clean (110)-oriented NiAl surface, surface Ni atom (bonded to 6 Al and 3 Ni, and to N of the adsorbate; 0.1 Å below the adsorbate-free surface's top heavy atom; one of 2 alike) beside adsorbed atomic N, coverage 1.08 per nm² by r²SCAN on r²SCAN+rVV10 geometries (remark: a bond of the surface opens) -> initial-state Bader charge of Ni (no core hole) -1.06 e, Bader charge of Ni with the core hole (hole charge included) -0.50 e